1. an intermediate of the gas-phase ligand exchange Rh(CH2CHCH2)3 + Al(N(CH3)2)3 → Rh(CH2CHCH2)2(N(CH3)2) + Al(CH2CHCH2)(N(CH3)2)2, singlet, with both the old and the new bonds: ωB97X-D3(BJ) length of the Rh–C bond that is cleaved in the reaction 2.35 Å, Mayer bond order of the Rh–C bond broken in the reaction 0.64, length of the Al–N bond that is cleaved in the reaction 1.96 Å, Mayer bond order of the Al–N bond broken in the reaction 0.60, Rh–N separation for the bond created by the reaction 2.21 Å, Mayer bond index of the Rh-N bond that the reaction creates 0.37
2. the reaction CH3NCH* → CH2NCH* + H* on Pt(111): harmonic transition-state theory on rev-vdW-DF2 (remark: this method missed its lab check on barriers) base-10 logarithm of the forward reaction rate constant in s⁻¹ at 200 °C 4.9, base-10 logarithm of the forward reaction rate constant in s⁻¹ at 300 °C 6.1, base-10 logarithm of the forward reaction rate constant in s⁻¹ at 400 °C 7.0, log10 of the reverse reaction rate per site in s⁻¹ at unit coverages and 300 °C 7.5
3. monoclinic Ga2O3, F_O-Zn_Ga complex, charge +1, spin 1/2, on the Ga site with 4 O at a mean 1.84 Å and the O site with 3 Ga at a mean 1.91 Å, about C1 symmetry, nucleus: Zn with 3 O at 1.86 to 1.96 Å and 1 F at 2.02 Å, part of the defect, 1.96 Å from the atom with the most spin: HSE06 (remark: the isotropic part lacks core polarization) a_iso(⁶⁷Zn) -11.6 MHz, ⁶⁷Zn anisotropic hyperfine constant b (A∥ = a + 2b) -1.01 MHz
4. CCHCHCCCHCHC on Ir(100): rev-vdW-DF2 (remark: this method missed its lab check) ΔE_form (ref. CH4(g) and H2(g)) 7.11 eV